amorphous InGaZnO_x (In/Ga/Zn molar ratio 3/2/1), O atom (bonded to 3 In and 1 Zn; 3.35 Å from the defect) at an O vacancy (charge 0; the missing O was bonded to 1 In, 1 Ga and 2 Zn; nearest metals Ga at 1.7 Å, Zn at 2.0 Å, In at 2.4 Å, Zn at 2.5 Å and Ga at 3.2 Å); r²SCAN (remark: not checked against measurements; a learned potential made the glass; with the core hole its sign may differ); initial-state O 1s core-level binding energy shift relative to the O average in the defect-free film -0.19 eV; initial-state O 1s core-level shift (CLS) from the same atom's binding energy in the pristine structure 0.09 eV
amorphous InGaZnO_x (In/Ga/Zn molar ratio 2/3/1), Ga atom (bonded to 4 O at 1.84 to 1.90 Å) (the higher in coupling of 2 such), melt-quench model no. 6, without defects; HSE06 on r²SCAN geometries (remark: such values missed their lab check; a learned potential made the glass); ⁷¹Ga quadrupole coupling constant (C_Q) 14.3 MHz
amorphous InGaZnO_x (In/Ga/Zn molar ratio 4/1/1), O atom (bonded to 2 In and 1 Ga; 2.87 Å from the defect) at an O vacancy holding two H (charge 0; as two H on metals; the missing O was bonded to 4 In; nearest metals In at 2.1 Å, In at 2.2 Å, In at 2.3 Å, In at 2.4 Å and Ga at 3.2 Å); r²SCAN (remark: such values missed their lab check; a learned potential made the glass); ¹⁷O quadrupolar coupling constant C_Q 5.83 MHz; quadrupole asymmetry parameter η 0.24
O vacancy near the interface of orthorhombic HfO2(100) on amorphous Al2O3, 4.2 Å into the amorphous Al2O3 from interface 1, at a site bonded to 3 Al, Fermi level at the VBM of orthorhombic HfO2, against O2 molecules; HSE (remark: one site in one model; not checked against measurements); formation energy for a defect charge of +1 2.95 eV; formation energy for a defect charge of 0 6.54 eV
one Se atom on free-standing graphene with a six-atom hole (one ring) whose 6 rim atoms each carry one H; r²SCAN+rVV10 (remark: barely checked against measurements); adsorption energy E_ads at the most favourable site (referenced to the free atom, positive means bound) 0.95 eV
H2O2 adsorbate on the clean (111) surface of aluminum, coverage 0.91 per nm², reacted: split into OH2 (on Al) and O (on Al), 1 O-O and 1 O-H bonds opened and 1 O-H bond formed; r²SCAN+rVV10; min. d(O–Al), adsorbate O to surface Al 1.83 Å
Ge DB backed by three O atoms near the Ge(110)/GeO2 interface, 2.0 Å into the amorphous GeO2 from interface 2, total charge 0, reaction: Ge• + H2 → Ge-H + H; r²SCAN+rVV10 + transition-state theory with a kT/h prefactor (remark: one path at one site in one model; an end point may not be fully relaxed; not checked against measurements); log10 kf (kf in s⁻¹, ZPE-corrected) at 125 °C -1.2; log10 kf (kf in s⁻¹, ZPE-corrected) at 400 °C 4.8
cleavage of the In–O bond of In(OH)2(H2O)–OSi(OH)3, a molecular model of indium silicate, by HF together with H3O⁺ in water, 3 additional explicit water molecules, 1 M preassociated etchant, incoming ligand binds to the metal first; ωB97M-V/SMD//B3LYP-D4 (remark: this method missed its lab check; the change with temperature is unreliable; the metal has fewer neighbors than in many solids, so may react far more easily than its film; the metal may hold too few waters; ωB97M-V's barriers on metals are below measured ones; forms with a further bridge, which can be much lower, were left out); largest free energy barrier at 80 °C measured from the reactants or any preceding minimum 38.4 kJ/mol; log10 of the per-bond transition state theory rate in s⁻¹ at 80 °C with 1 M preformed etchant complex 7.2
cluster of 2 Mg atoms on Ir(111), putative global minimum, unreacted with the surface; r²SCAN+rVV10 (remark: this method missed its lab check); Eb/n relative to isolated adatoms (positive = attractive) -0.09 eV; reaction energy for cluster(N) → cluster(N−1) + isolated adatom, all adsorbed -0.19 eV; energy per metal atom referenced to the bulk phase of the metal -1.08 eV; binding energy per atom relative to free atoms (positive = bound) 2.90 eV
SnF4(001) slab, reaction Sn(NH2)3* + F* + NH3(g) → Sn(NH2)4* + HF(g) at a top Sn atom (originally bonded to 6 F), in-plane supercell area: 1.65 nm2; HSE06-D3(BJ)//r²SCAN+rVV10 (remark: not checked against measurements; a state may be metastable); ligand uptake energy (negative = exothermic) 0.19 eV
Al(CH3O)Cl* splitting into AlCl* and CH3O* on the (110) facet of D0₂₃-ZrAl3, Al-terminated; harmonic transition-state theory on rev-vdW-DF2 (remark: this method missed its lab check on barriers); base-10 logarithm of the forward reaction rate constant in s⁻¹ at 200 °C 5.1; base-10 logarithm of the forward reaction rate constant in s⁻¹ at 300 °C 6.3; base-10 logarithm of the forward reaction rate constant in s⁻¹ at 400 °C 7.2; log10 of the reverse reaction rate per site in s⁻¹ at unit coverages and 300 °C 9.2
W segregated to a substitutional site at the Σ5 (310)[001] STGB in fcc Cu, tungsten at an areal density of one atom per 0.20 nm² of interface, tensile loading normal to the interface at 0 K, no transverse strain allowed, 40-site bicrystal with a minimum width of 3.6 Å and interfaces 12 Å apart; GGA-PBEsol (remark: not checked against measurements; usually a few % past an instability); maximum normal stress in a first-principles tensile test 23.5 GPa
bare (110)-oriented W, band of the skeletal bend at C bonded to O and three W (mixed with the W-C stretch of C bonded to O and three W; skeletal bend at W bonded to C, O and 10 W; one mode per cell) at the reacting site after the step Ru(dmbd)(CO)3 → Ru(dmbd)(CO)2* + CO* (dmbd = 2,3-dimethylbutadiene), slab model with a cell area of 1.1 nm²; GGA-PBEsol (remark: not checked against measurements; the product may have lower forms); integrated IR absorption intensity per cell, polarised along the surface normal 0.0 km/mol
amorphous Ga-Zn-O with Ga:Zn = 1:5, Zn atom (bonded to 4 O at 1.96 to 2.06 Å) (the 2nd highest in coupling of 3 such), melt-quench model no. 4, without defects; r²SCAN (remark: such values missed their lab check; a learned potential made the glass); ⁶⁷Zn NQCC (C_Q) 19.9 MHz; quadrupole asymmetry parameter η 0.29
bare tetragonal SrTiO3(001), SrO-ended, ordered monolayer of the alcohol C12H26O (R-OH → RO* + H*, R = dodecyl, H* on a surface anion), 1-molecule cell, 3.3 molecules/nm²; rev-vdW-DF2 (remark: this kind of calculation missed its lab check; such changes were mostly too negative); WF shift vs. uncoated substrate (flat-band vacuum-level step) 1.22 eV
Sr-Sn co-doped h-BN-like AlN (12.5% Sr, 12.5% Sn of cation sites), constrained to be planar, zero pressure, one Al36Sr6Sn6N48 SQS; GGA-PBEsol (remark: not checked against measurements); energy above the wurtzite phase 233.4 meV per formula unit
wurtzite ZnO with Ga on 4.17% of the cation sites and compensating vacancies on 2.08% of the cation sites, stress-free, one quasi-random Zn45Ga2O48 cell, lowest unconstrained path found for polarization reversal in 48 formula units; r²SCAN (remark: not checked against measurements); polarisation switching barrier 48.8 meV per formula unit
Si–O bond-breaking reaction of HF with the tin silicate cluster Si(OH)3-OSn(OH)3 in water, 1 M etchant, 3 more waters treated explicitly, associative channel; PBE0-D3(BJ)/SMD//B3LYP-D4 (remark: this method missed its lab check; includes the metal's uptake of water; the metal may hold too few waters; forms with a further bridge, which can be much lower, were left out); Gibbs free energy change at 25 °C from the separated reactants to transition state 1 (Si-F bond-forming step) 5.4 kJ/mol; free-energy difference at 25 °C (first intermediate, an adduct, minus separated reactants) -2.8 kJ/mol; ΔG‡ of TS2 (2 H transfers) measured from the separated reactants at 25 °C 11.8 kJ/mol; ΔG of the second intermediate vs. separated reactants (adduct, 25 °C) -22.2 kJ/mol; Gibbs energy ΔG of the Si–O bond-breaking transition state TS3 at 25 °C referenced to infinitely separated reactants -5.2 kJ/mol
BN (F-43m, cubic), Si_{B}–Mg_{B} pair, charge 0, atom: N with 2 B at 1.51 Å, 1 Si at 1.64 Å and 1 Mg at 1.85 Å, 1.6 Å from the defect; r²SCAN; ground-state Bader charge of N -2.27 e; shift in the QTAIM atomic charge of N from its value in the defect-free crystal -0.08 e
amorphous In-Ga oxide (In:Ga = 1:2), O atom (bonded to 3 Ga; 2.92 Å from the defect) at interstitial H (charge +1; as a hydroxyl; nearest metals Ga at 2.6 Å, Ga at 2.6 Å, Ga at 2.7 Å, Ga at 3.1 Å and In at 3.3 Å); LAK on r²SCAN geometries (remark: such values missed their lab check; a learned potential made the glass; includes a lasting rearrangement of the glass); ¹⁷O quadrupolar coupling constant C_Q 4.87 MHz
cation-codoped polar orthorhombic HfO2 containing Sr (6.25% of cation sites) and Nb (12.5% of cation sites), zero external stress, one Hf26Nb4Sr2O64 SQS supercell, one domain, index 1 for the long axis and 3 for the polar axis, pointing along P relative to fluorite; HSE (remark: not checked against measurements); piezoelectric modulus e33 -1.38 C/m2; piezoelectric modulus e31 -3.05 C/m2; piezoelectric modulus e32 -1.99 C/m2; piezoelectric modulus e15 -0.35 C/m2; piezoelectric modulus e24 0.67 C/m2
first transition state of Cd-Se bond breaking in the aqueous etching of CdSe by HBr (modeled with the Cd(OH)(H2O)2-SeH cluster), 3 further explicit waters, etchant at 1 mol/L, its parts already together, a path on which the metal first binds the new group; at this point: Cd-Br forms; B3LYP-D4/C-PCM; d(Cd–Se) for the bond to the leaving group 2.598 Å; absolute value of the imaginary frequency 52 1/cm; internuclear distance of the nascent Cd–Br bond 3.208 Å; forming bond–leaving group bond angle 177 deg
Zn₁ on hydroxylated α-Al2O3(0001) (15.3 bridging OH nm⁻²), prior to any reaction with the substrate; GGA-PBEsol (remark: the same calculation in r2SCAN+rVV10 missed its lab check); adatom binding energy Eb, free-atom reference (positive = bound) 0.14 eV
diffusion of the pair of substitutional F and a vacancy on N sites in bulk WC-type TaN; GGA-PBEsol (remark: not checked against measurements); activation energy for migration 3.53 eV